* decomposition of surface-bound MoF6 to surface-bound MoF5 and F on Mo(110) already carrying 10.7 F adatoms per nm², in-plane cell area 1.12 nm²: rev-vdW-DF2 (remark: the layer has a lower arrangement that the search missed; the layer rearranges into a higher form than its reference, and a lower one may exist; DFT didn't follow the whole path) d(Mo–F) at the transition state for the bond being cleaved 2.15 Å, magnitude of the TS imaginary frequency with the slab atoms held fixed 89 cm-1, net atomic Bader charges summed over the adsorbate in the transition state -1.17 e, change in forward activation energy on including zero-point energy 0.00 eV
* the Σ33 (441)[1-10] symmetric tilt grain boundary in fcc Au: r²SCAN shortest Au-Au contact 2.68 Å
* solid Ga2(C4H7O3)2(Me)4 (C4H7O3 has SMILES COC(=O)C(C)[O-]), molecular crystal, space group P21/c, 2 formula units per primitive cell: r²SCAN+rVV10//rev-vdW-DF2 (remark: the same calculation in rev-vdW-DF2 missed its lab check on differences between like compounds; melting and decomposition are ignored) log₁₀(P_sat/Pa) at 25 °C -5.4, log₁₀(P_sat/Pa) at 75 °C -1.9, log₁₀(P_sat/Pa) at 125 °C 0.7, log₁₀(P_sat/Pa) at 175 °C 2.8, T_subl at p_sat = 1 Torr 431 K
* amorphous InGaZnO_x (In/Ga/Zn molar ratio 1/1/4), O atom (bonded to 1 Ga and 3 Zn; 2.91 Å from the defect) at an O vacancy holding one H (charge -1; as H on metal; the missing O was bonded to 1 Ga and 2 Zn; nearest metals Ga at 1.9 Å, Zn at 2.0 Å, Zn at 2.5 Å, Zn at 3.5 Å and Zn at 3.6 Å): HSE06 on r²SCAN geometries (remark: such values missed their lab check; a learned potential made the glass; metals trap two of the electrons, and in HSE06 such forms are almost never as stable as charge +1; includes a lasting rearrangement of the glass) oxygen-17 quadrupolar coupling C_Q 3.02 MHz
* 2H-WSe2 (P63/mmc) with 6.25% of the Se atoms replaced by As (2.0×10²¹ cm⁻³), bulk layered material, ordered neutral dopants, lattice constants fixed at pristine r2SCAN+rVV10 values, SOC neglected: LAK on r²SCAN+rVV10 geometries (remark: the same calculation in HSE06 missed its lab check) theoretical band gap change of the undoped host at the same hole concentration in a jellium background 0.001 eV
* Ca/Ti co-doped rocksalt GaN with 8.33% Ca and 8.33% Ti on the cation sites, zero external stress, random alloy modelled by one Ga40Ca4Ti4N48 SQS: r²SCAN+rVV10 (remark: the same calculation in HSE06 missed its lab check) theoretical band gap (counting any defect levels) 2.0 eV
* ZnInGaO4 [R3m], Nb on Zn's site: DD-RSH-CAM full width at half maximum of the emission band at room temperature for hole capture at charge +2 0.79 eV
* Si dangling bond bonded to three C atoms near the interface between nitrided SiO2 and the polar faces of 4H-SiC, 0.7 Å into the 4H-SiC from interface 1, the Si face, (0001), of 4H-SiC against nitrided SiO2: HSE06 (remark: one site in one model; this method failed its lab check) (+1/0) charge transition level above the VBM of 4H-SiC 1.54 eV, +1/0 charge-transition level with respect to the 4H-SiC CBM, positive below it 1.60 eV, thermodynamic transition level ε(+1/0) relative to the valence band maximum of amorphous SiO2 4.09 eV, separation between the amorphous SiO2 conduction-band edge and the +1/0 trap level, EC − Et 3.38 eV, (0/-1) charge transition level above the VBM of 4H-SiC 2.83 eV, 0/-1 charge-transition level with respect to the 4H-SiC CBM, positive below it 0.30 eV